Computed values

According to PBEsol, Pd5PtAl2 (space group I4/mmm) has a near-Fermi-level density of states (DOS, window half-width ≈ 0.4 eV) of 0.720 states/eV per atom, a Hill-averaged shear modulus G_H of 69.50 GPa, a Hill-averaged Young's modulus of 187.1 GPa, a largest normal-mode wavenumber at the simulation cell's Brillouin-zone center of 263.5 cm⁻¹, an isotropic Poisson ratio (VRH) of 0.346 and a polycrystalline longitudinal sound velocity of 5.098 km s⁻¹. According to TM, Pd(Mg)^{0} in tetragonal SrMgPdSi2 (space group I-4m2) (25-site supercell) has a near-Fermi-level density of states (DOS, window half-width ≈ 0.4 eV) of 0.411 states/eV per atom. At the PBEsol level, the hexagonal TiMnSb (11-20) surface (space group P63/mmc) (6.7 Å thick film) (remark: doubtful) shows a near-Fermi-level density of states (DOS, window half-width ≈ 0.2 eV) of 0.947 states/eV per atom, a spin polarization near the Fermi level of -29.58 % and a largest on-site spin moment of 3.358 μB. At the HSE06 level, Ba4MnCuSi6 (space group Fmm2) (remark: not the ground state) shows a near-Fermi-level density of states (DOS, window half-width ≈ 0.4 eV) of 0.325 states/eV per atom, a spin polarization near the Fermi level of -25.32 %, a largest on-site spin moment of 4.357 μB and an excess enthalpy over a mechanical mixture of Fmmm Ba2CuSi3 and Fmmm Ba2MnSi3 of 7.580 meV/atom.